First-principles data

Q: What does DFT (r2SCAN) give for 4H-SiC (P63mc) with N on 2.78% of the Si sites (1.3×10²¹ cm⁻³) (periodic array of neutral dopants, site beside 4 C (quasi-cubic), at the undoped r2SCAN lattice, site symmetry m, no spin-orbit coupling) (remark: not checked against measurements; another form is close in energy, and other methods may prefer it; the conduction band edge is ill-defined)?
A: The shift on doping of the lowest level into which the conduction band edge splits (minority spin) is -0.386 eV, the spectral weight of the lowest level into which the conduction band edge splits (minority spin) is 27 %, the shift on doping of the second-lowest level into which the conduction band edge splits (minority spin) is -0.003 eV, the spectral weight of the second-lowest level into which the conduction band edge splits (minority spin) is 24 %, the shift on doping of the third-lowest level into which the conduction band edge splits (minority spin) is 0.261 eV and the spectral weight of the third-lowest level into which the conduction band edge splits (minority spin) is 47 %.

Task: estimate the TASK on r²SCAN geometries result for R3m InGaZnO4 with Sb substituted for 6.25% of the In atoms (7.7×10²⁰ cm⁻³) (crystal with Ga and Zn in separate layers, periodic array of neutral dopants, at the undoped r2SCAN lattice, no spin-orbit coupling) (remark: not checked against measurements; the conduction band edge is ill-defined).
Answer: shift on doping of the lowest level into which the conduction band edge splits -1.071 eV, spectral weight of the lowest level into which the conduction band edge splits 30 %, shift on doping of the second-lowest level into which the conduction band edge splits 0.355 eV and spectral weight of the second-lowest level into which the conduction band edge splits 69 %

Task: estimate the LAK on r²SCAN geometries result for 4H-SiC (P63mc) with Al on 2.08% of the C sites (1.0×10²¹ cm⁻³) (periodic array of neutral dopants, site beside 4 Si (hexagonal), at the undoped r2SCAN lattice, site symmetry 3m, no spin-orbit coupling) (remark: not checked against measurements; another form is close in energy, and other methods may prefer it).
Answer: shift on doping of the lowest level into which the conduction band edge splits (minority spin) -0.174 eV, spectral weight of the lowest level into which the conduction band edge splits (minority spin) 28 %, shift on doping of the second-lowest level into which the conduction band edge splits (minority spin) 0.039 eV and spectral weight of the second-lowest level into which the conduction band edge splits (minority spin) 65 %

Task: estimate the DFT (r2SCAN) result for Si3Ge (P-4m2) doped with tellurium to 2.5×10²⁰ cm⁻³ (2.08% of the germanium sites) (ordered alloy, periodic array of neutral dopants, at the undoped r2SCAN lattice, no spin-orbit coupling) (remark: not checked against measurements).
Answer: shift on doping of the lowest level into which the conduction band edge splits -0.171 eV, spectral weight of the lowest level into which the conduction band edge splits 80 %, shift on doping of the second-lowest level into which the conduction band edge splits 0.211 eV and spectral weight of the second-lowest level into which the conduction band edge splits 14 %

Q: What does DFT (r2SCAN) give for 0.781 at.% Sn-substituted Ge (Fd-3m, impurity density 3.4×10²⁰ cm⁻³) (periodic array of neutral dopants, at the undoped r2SCAN lattice, no spin-orbit coupling, conduction band edge taken at L) (remark: not checked against measurements)?
A: The shift on doping of the lowest level into which the conduction band edge splits is -0.001 eV, the spectral weight of the lowest level into which the conduction band edge splits is 75 %, the shift on doping of the second-lowest level into which the conduction band edge splits is 0.051 eV and the spectral weight of the second-lowest level into which the conduction band edge splits is 21 %.

Task: estimate the HSE06 on r²SCAN geometries result for heavily antimony-doped ZnO (P63mc, 2.78% of the zinc replaced, 1.2×10²¹ dopant atoms/cm³) (periodic array of neutral dopants, at the undoped r2SCAN lattice, site symmetry 3m, no spin-orbit coupling) (remark: not checked against measurements; another form is close in energy, and other methods may prefer it).
Answer: shift on doping of the lowest level into which the conduction band edge splits -1.967 eV, spectral weight of the lowest level into which the conduction band edge splits 23 %, shift on doping of the second-lowest level into which the conduction band edge splits 0.289 eV and spectral weight of the second-lowest level into which the conduction band edge splits 74 %

Q: What does TASK on r²SCAN geometries give for diamond-cubic Ge (Fd-3m) with 3.12% of its atoms replaced by N (1.4×10²¹ cm⁻³) (periodic array of neutral dopants, at the undoped r2SCAN lattice, no spin-orbit coupling, conduction band edge taken at L) (remark: not checked against measurements; the conduction band edge is ill-defined)?
A: The shift on doping of the lowest level into which the conduction band edge splits is -1.074 eV, the spectral weight of the lowest level into which the conduction band edge splits is 17 %, the shift on doping of the second-lowest level into which the conduction band edge splits is -0.130 eV, the spectral weight of the second-lowest level into which the conduction band edge splits is 65 %, the shift on doping of the third-lowest level into which the conduction band edge splits is 0.851 eV and the spectral weight of the third-lowest level into which the conduction band edge splits is 8 %.

Task: estimate the LAK on r²SCAN geometries result for 4H-SiC (P63mc) with B on 6.25% of the C sites (3.0×10²¹ cm⁻³) (periodic array of neutral dopants, site beside 4 Si (quasi-cubic), at the undoped r2SCAN lattice, site symmetry 3m, no spin-orbit coupling) (remark: not checked against measurements; another form is close in energy, and other methods may prefer it; its carriers are neither clearly free nor bound).
Answer: shift on doping of the lowest level into which the conduction band edge splits (minority spin) 0.020 eV, spectral weight of the lowest level into which the conduction band edge splits (minority spin) 53 %, shift on doping of the second-lowest level into which the conduction band edge splits (minority spin) 0.319 eV and spectral weight of the second-lowest level into which the conduction band edge splits (minority spin) 41 %

Task: estimate the HSE06 on r²SCAN geometries result for F-43m SiGe containing 7.3×10²⁰ cm⁻³ of N_Si defects (3.12% of Si sites) (ordered alloy, periodic array of neutral dopants, at the undoped r2SCAN lattice, no spin-orbit coupling) (remark: not checked against measurements).
Answer: shift on doping of the lowest level into which the conduction band edge splits -0.464 eV, spectral weight of the lowest level into which the conduction band edge splits 12 %, shift on doping of the second-lowest level into which the conduction band edge splits 0.043 eV, spectral weight of the second-lowest level into which the conduction band edge splits 67 %, shift on doping of the third-lowest level into which the conduction band edge splits 0.177 eV and spectral weight of the third-lowest level into which the conduction band edge splits 19 %

Task: estimate the LAK on r²SCAN geometries result for 4H-SiC (P63mc) with Sn on 2.08% of the C sites (1.0×10²¹ cm⁻³) (periodic array of neutral dopants, site beside 4 Si (hexagonal), at the undoped r2SCAN lattice, site symmetry 3m, no spin-orbit coupling) (remark: not checked against measurements; another form is close in energy, and other methods may prefer it).
Answer: shift on doping of the lowest level into which the conduction band edge splits -0.319 eV, spectral weight of the lowest level into which the conduction band edge splits 26 %, shift on doping of the second-lowest level into which the conduction band edge splits 0.039 eV and spectral weight of the second-lowest level into which the conduction band edge splits 65 %

Q: What does HSE06 on r²SCAN geometries give for W-doped SnO2 (P42/mnm, 6.25% of Sn sites substituted, 1.7×10²¹ cm⁻³) (periodic array of neutral dopants, at the undoped r2SCAN lattice, no spin-orbit coupling) (remark: not checked against measurements; dopant states pin the Fermi level, so the carrier count is an estimate)?
A: The shift on doping of the lowest level into which the conduction band edge splits (majority spin) is -0.319 eV, the spectral weight of the lowest level into which the conduction band edge splits (majority spin) is 8 %, the shift on doping of the second-lowest level into which the conduction band edge splits (majority spin) is 0.209 eV and the spectral weight of the second-lowest level into which the conduction band edge splits (majority spin) is 88 %.

Task: estimate the DFT (r2SCAN) result for 3C-SiC (F-43m) with Te on 0.926% of the C sites (4.5×10²⁰ cm⁻³) (periodic array of neutral dopants, at the undoped r2SCAN lattice, no spin-orbit coupling) (remark: not checked against measurements).
Answer: shift on doping of the lowest level into which the conduction band edge splits -0.311 eV, spectral weight of the lowest level into which the conduction band edge splits 31 %, shift on doping of the second-lowest level into which the conduction band edge splits 0.012 eV and spectral weight of the second-lowest level into which the conduction band edge splits 66 %

Task: estimate the TASK on r²SCAN geometries result for InP (F-43m) with Sn on 6.25% of the In sites (1.2×10²¹ cm⁻³) (periodic array of neutral dopants, at the undoped r2SCAN+rVV10 lattice, no spin-orbit coupling) (remark: not checked against measurements; its carriers are neither clearly free nor bound; the conduction band edge is ill-defined).
Answer: shift on doping of the lowest level into which the conduction band edge splits (majority spin) -0.336 eV, spectral weight of the lowest level into which the conduction band edge splits (majority spin) 78 %, shift on doping of the second-lowest level into which the conduction band edge splits (majority spin) 0.587 eV and spectral weight of the second-lowest level into which the conduction band edge splits (majority spin) 19 %

Task: estimate the HSE06 on r²SCAN geometries result for InGaZnO4:Sb (R3m, 11.1% substitution on the Zn site, [Sb] = 1.4×10²¹ cm⁻³) (crystal with Ga and Zn in separate layers, periodic array of neutral dopants, at the undoped r2SCAN lattice, no spin-orbit coupling) (remark: not checked against measurements).
Answer: shift on doping of the lowest level into which the conduction band edge splits -1.664 eV, spectral weight of the lowest level into which the conduction band edge splits 32 %, shift on doping of the second-lowest level into which the conduction band edge splits 0.336 eV and spectral weight of the second-lowest level into which the conduction band edge splits 66 %

Q: What does DFT (r2SCAN) give for GaAs (F-43m) with Ge on 6.25% of the Ga sites (1.4×10²¹ cm⁻³) (periodic array of neutral dopants, at the undoped r2SCAN lattice, no spin-orbit coupling) (remark: not checked against measurements)?
A: The shift on doping of the lowest level into which the conduction band edge splits is -0.254 eV, the spectral weight of the lowest level into which the conduction band edge splits is 88 %, the shift on doping of the second-lowest level into which the conduction band edge splits is 0.621 eV and the spectral weight of the second-lowest level into which the conduction band edge splits is 10 %.

Q: What does HSE06 on r²SCAN geometries give for 1.85 at.% Te-substituted Si (Fd-3m, impurity density 9.2×10²⁰ cm⁻³) (periodic array of neutral dopants, at the undoped r2SCAN lattice, no spin-orbit coupling) (remark: not checked against measurements)?
A: The shift on doping of the lowest level into which the conduction band edge splits is -0.206 eV, the spectral weight of the lowest level into which the conduction band edge splits is 83 %, the shift on doping of the second-lowest level into which the conduction band edge splits is 0.150 eV and the spectral weight of the second-lowest level into which the conduction band edge splits is 12 %.

Q: What does HSE06 on r²SCAN geometries give for 3C-SiC (F-43m) with As on 1.56% of the C sites (7.6×10²⁰ cm⁻³) (periodic array of neutral dopants, at the undoped r2SCAN lattice, no spin-orbit coupling) (remark: not checked against measurements)?
A: The shift on doping of the lowest level into which the conduction band edge splits is -0.253 eV, the spectral weight of the lowest level into which the conduction band edge splits is 33 %, the shift on doping of the second-lowest level into which the conduction band edge splits is -0.012 eV and the spectral weight of the second-lowest level into which the conduction band edge splits is 66 %.

Task: estimate the TASK on r²SCAN geometries result for InGaZnO4 (R3m) with B on 25% of the Ga sites (3.1×10²¹ cm⁻³) (crystal with Ga and Zn in separate layers, periodic array of neutral dopants, at the undoped r2SCAN lattice, site symmetry 3m, no spin-orbit coupling) (remark: not checked against measurements).
Answer: shift on doping of the lowest level into which the conduction band edge splits -0.133 eV, spectral weight of the lowest level into which the conduction band edge splits 79 %, shift on doping of the second-lowest level into which the conduction band edge splits 2.380 eV and spectral weight of the second-lowest level into which the conduction band edge splits 9 %

Q: What does r²SCAN on r²SCAN+rVV10 geometries give for the 2H polytype of MoS2 (P63/mmc) with tantalum replacing 12.5% of the molybdenum (2.3×10²¹ dopant atoms per cm³) (bulk layered crystal, periodic array of neutral dopants, at the undoped r2SCAN+rVV10 lattice, no spin-orbit coupling) (remark: not checked against measurements)?
A: The shift on doping of the lowest level into which the conduction band edge splits is 0.078 eV, the spectral weight of the lowest level into which the conduction band edge splits is 69 %, the shift on doping of the second-lowest level into which the conduction band edge splits is 0.169 eV and the spectral weight of the second-lowest level into which the conduction band edge splits is 20 %.

Task: estimate the TASK on r²SCAN geometries result for 1.85 at.% P-substituted Ge (Fd-3m, impurity density 8.1×10²⁰ cm⁻³) (periodic array of neutral dopants, at the undoped r2SCAN lattice, no spin-orbit coupling, conduction band edge taken at L) (remark: not checked against measurements).
Answer: shift on doping of the lowest level into which the conduction band edge splits -0.157 eV, spectral weight of the lowest level into which the conduction band edge splits 88 %, shift on doping of the second-lowest level into which the conduction band edge splits 0.444 eV and spectral weight of the second-lowest level into which the conduction band edge splits 10 %

Task: estimate the DFT (r2SCAN) result for GaN (P63mc) with Se on 6.25% of the N sites (2.7×10²¹ cm⁻³) (periodic array of neutral dopants, at the undoped r2SCAN lattice, no spin-orbit coupling) (remark: not checked against measurements; its carriers are neither clearly free nor bound; the conduction band edge is ill-defined).
Answer: shift on doping of the lowest level into which the conduction band edge splits -0.417 eV, spectral weight of the lowest level into which the conduction band edge splits 68 %, shift on doping of the second-lowest level into which the conduction band edge splits 1.054 eV and spectral weight of the second-lowest level into which the conduction band edge splits 24 %

Task: estimate the TASK on r²SCAN geometries result for SiGe (space group F-43m) doped with N to 1.5×10²¹ cm⁻³ (6.25% substitution of Ge) (ordered alloy, periodic array of neutral dopants, at the undoped r2SCAN lattice, site symmetry 3m, no spin-orbit coupling) (remark: not checked against measurements; another form is close in energy, and other methods may prefer it; the conduction band edge is ill-defined).
Answer: shift on doping of the lowest level into which the conduction band edge splits (minority spin) -0.221 eV, spectral weight of the lowest level into which the conduction band edge splits (minority spin) 49 %, shift on doping of the second-lowest level into which the conduction band edge splits (minority spin) 0.198 eV and spectral weight of the second-lowest level into which the conduction band edge splits (minority spin) 31 %

Task: estimate the TASK on r²SCAN geometries result for Ga-doped 3C-SiC (F-43m) with 3.12% of the C sites substituted (1.5×10²¹ cm⁻³) (periodic array of neutral dopants, at the undoped r2SCAN lattice, no spin-orbit coupling) (remark: not checked against measurements).
Answer: shift on doping of the lowest level into which the conduction band edge splits (minority spin) -0.151 eV, spectral weight of the lowest level into which the conduction band edge splits (minority spin) 31 %, shift on doping of the second-lowest level into which the conduction band edge splits (minority spin) 0.141 eV and spectral weight of the second-lowest level into which the conduction band edge splits (minority spin) 65 %

Q: What does HSE06 on r²SCAN geometries give for 0.781 at.% P-substituted Ge (Fd-3m, impurity density 3.4×10²⁰ cm⁻³) (periodic array of neutral dopants, at the undoped r2SCAN lattice, no spin-orbit coupling, conduction band edge taken at L) (remark: not checked against measurements)?
A: The shift on doping of the lowest level into which the conduction band edge splits is -0.271 eV, the spectral weight of the lowest level into which the conduction band edge splits is 11 %, the shift on doping of the second-lowest level into which the conduction band edge splits is -0.045 eV and the spectral weight of the second-lowest level into which the conduction band edge splits is 84 %.

Q: What does DFT (r2SCAN) give for GaAs (F-43m) with Ge on 1.56% of the Ga sites (3.4×10²⁰ cm⁻³) (periodic array of neutral dopants, at the undoped r2SCAN lattice, no spin-orbit coupling) (remark: not checked against measurements)?
A: The shift on doping of the lowest level into which the conduction band edge splits is -0.137 eV, the spectral weight of the lowest level into which the conduction band edge splits is 72 %, the shift on doping of the second-lowest level into which the conduction band edge splits is 0.173 eV and the spectral weight of the second-lowest level into which the conduction band edge splits is 26 %.

Task: estimate the HSE06 on r²SCAN geometries result for 1.56 at.% N-substituted Ge (Fd-3m, impurity density 6.8×10²⁰ cm⁻³) (periodic array of neutral dopants, at the undoped r2SCAN lattice, no spin-orbit coupling, conduction band edge taken at L) (remark: not checked against measurements; the conduction band edge is ill-defined).
Answer: shift on doping of the lowest level into which the conduction band edge splits -1.223 eV, spectral weight of the lowest level into which the conduction band edge splits 8 %, shift on doping of the second-lowest level into which the conduction band edge splits -0.060 eV, spectral weight of the second-lowest level into which the conduction band edge splits 70 %, shift on doping of the third-lowest level into which the conduction band edge splits 0.011 eV and spectral weight of the third-lowest level into which the conduction band edge splits 11 %

Task: estimate the TASK on r²SCAN geometries result for heavily boron-doped ZnO (P63mc, 6.25% of the zinc replaced, 2.6×10²¹ dopant atoms/cm³) (periodic array of neutral dopants, at the undoped r2SCAN lattice, no spin-orbit coupling) (remark: not checked against measurements).
Answer: shift on doping of the lowest level into which the conduction band edge splits -0.390 eV, spectral weight of the lowest level into which the conduction band edge splits 87 %, shift on doping of the second-lowest level into which the conduction band edge splits 1.736 eV and spectral weight of the second-lowest level into which the conduction band edge splits 7 %

Task: estimate the TASK on r²SCAN geometries result for 3C-SiC (F-43m) with Te on 6.25% of the C sites (3.0×10²¹ cm⁻³) (periodic array of neutral dopants, at the undoped r2SCAN lattice, no spin-orbit coupling) (remark: not checked against measurements).
Answer: shift on doping of the lowest level into which the conduction band edge splits -1.757 eV, spectral weight of the lowest level into which the conduction band edge splits 31 %, shift on doping of the second-lowest level into which the conduction band edge splits 0.118 eV and spectral weight of the second-lowest level into which the conduction band edge splits 66 %

Q: What does TASK on r²SCAN geometries give for N-doped Si3Ge (P-4m2, 1.5×10²¹ cm⁻³, 12.5% of Ge sites substituted) (ordered alloy, periodic array of neutral dopants, at the undoped r2SCAN lattice, site symmetry m, no spin-orbit coupling) (remark: not checked against measurements; another form is close in energy, and other methods may prefer it)?
A: The shift on doping of the lowest level into which the conduction band edge splits (majority spin) is -1.372 eV, the spectral weight of the lowest level into which the conduction band edge splits (majority spin) is 16 %, the shift on doping of the second-lowest level into which the conduction band edge splits (majority spin) is -0.658 eV, the spectral weight of the second-lowest level into which the conduction band edge splits (majority spin) is 9 %, the shift on doping of the third-lowest level into which the conduction band edge splits (majority spin) is 0.130 eV and the spectral weight of the third-lowest level into which the conduction band edge splits (majority spin) is 53 %.

Task: estimate the HSE06 on r²SCAN geometries result for P-doped 3C-SiC (F-43m) with 3.12% of the C sites substituted (1.5×10²¹ cm⁻³) (periodic array of neutral dopants, at the undoped r2SCAN lattice, no spin-orbit coupling) (remark: not checked against measurements).
Answer: shift on doping of the lowest level into which the conduction band edge splits -0.381 eV, spectral weight of the lowest level into which the conduction band edge splits 33 %, shift on doping of the second-lowest level into which the conduction band edge splits -0.033 eV and spectral weight of the second-lowest level into which the conduction band edge splits 66 %

Q: What does DFT (r2SCAN) give for 4H-SiC (P63mc) with Sn on 0.781% of the C sites (3.8×10²⁰ cm⁻³) (periodic array of neutral dopants, site beside 4 Si (hexagonal), at the undoped r2SCAN lattice, site symmetry 3m, no spin-orbit coupling) (remark: not checked against measurements; another form is close in energy, and other methods may prefer it)?
A: The shift on doping of the lowest level into which the conduction band edge splits is -0.101 eV, the spectral weight of the lowest level into which the conduction band edge splits is 30 %, the shift on doping of the second-lowest level into which the conduction band edge splits is 0.014 eV and the spectral weight of the second-lowest level into which the conduction band edge splits is 66 %.

Task: estimate the HSE06 on r²SCAN+rVV10 geometries result for the 2H polytype of MoSe2 (P63/mmc) with nitrogen replacing 6.25% of the selenium (2.0×10²¹ dopant atoms per cm³) (bulk layered crystal, periodic array of neutral dopants, at the undoped r2SCAN+rVV10 lattice, no spin-orbit coupling) (remark: not checked against measurements; its carriers are neither clearly free nor bound).
Answer: shift on doping of the lowest level into which the conduction band edge splits 0.091 eV, spectral weight of the lowest level into which the conduction band edge splits 45 %, shift on doping of the second-lowest level into which the conduction band edge splits 0.248 eV, spectral weight of the second-lowest level into which the conduction band edge splits 18 %, shift on doping of the third-lowest level into which the conduction band edge splits 0.403 eV and spectral weight of the third-lowest level into which the conduction band edge splits 15 %